First-principles data

CaHfN₂O₈ (P3̄), same cell size and shape as SrHfN₂O₈ | DFT-HSE06 | calculated band gap: 5.67 eV
HgZn₄Se₂Te₃ (R3m) | DFT-HSE06 | calculated band gap: 0.64 eV